We ran r2SCAN+rVV10 on SbNS2F6 in C2/m and found that its net magnetization is 0.0 μB per atom.
We ran DFT-r2SCAN on CaBe$_2$N$_2$ in #140 and found that its net magnetization is 0.0 μB per atom.